Calculated properties

compound, symmetry, system, functional, remark, result
orthorhombic NbNiGe(010), No. 62, 3.7 Å thick film, HSE06 hybrid DFT, -, calculated band gap 0.0 eV
K3ReC4N4O2, P-1, "neutral N-on-C antisite (site 1 of 2), 28-atom cell", DD-r2SCANH, doubtful, calculated widest gap near the Fermi level 4.033 eV
hexagonal La2AsSb(11-20), No. 194, 4.4 Å thick film, r2SCAN meta-GGA, -, electron affinity 2.9 eV
orthorhombic Fe5As(010), No. 65, 5.9 Å thick film, HSE12s, -, density of states within about 0.2 eV of the Fermi level 0.268 states/eV per atom; spin polarisation near the Fermi level -0.36 %; largest spin moment on one atom 3.342 μB
hexagonal ZrCo3Si2, No. 191, "Ge_Si center, 1 of 12 replaced", HSE06 hybrid DFT, -, substitution energy 1.0 eV
thiospinel NiRh2S4, -, -, DFT-LDA, -, density of states within about 0.4 eV of the Fermi level 0.563 states/eV per atom
YScN2, R3m, "neutral N interstitial, 48-atom cell", r2SCAN+D3(BJ), doubtful: the result may have an error that comes from the set-up or the analysis, largest spin moment on one atom 0.163 μB
HfGeO4, I41/a, "V substituting for Ge, 1 in 4", GGA-PBEsol, -, net spin moment of the cell 1 μB; largest spin moment on one atom 0.756 μB
tetragonal ScHf4N4, No. 87, -, r2SCAN meta-GGA, -, volume 13 Å³ per atom
La5Co2Sn, Fmmm, "Mn substituting for Co, 1 in 8", r2SCAN meta-GGA, doubtful, density of states within about 0.4 eV of the Fermi level 0.862 states/eV per atom; spin polarisation near the Fermi level -0.35 %; net spin moment of the cell 3.22 μB; largest spin moment on one atom 3.199 μB
TbNiBC, P4/nmm, "Pd substituting for Ni, 1 in 8", HSE06 hybrid DFT, -, density of states within about 0.4 eV of the Fermi level 0.159 states/eV per atom; spin polarisation near the Fermi level 9.84 %; net spin moment of the cell 48.35 μB; largest spin moment on one atom 5.951 μB
tetragonal Ti3Ir4In, No. 123, "Pb_In center, 1 of 4 replaced", r2SCAN meta-GGA, -, substitution energy 1.4 eV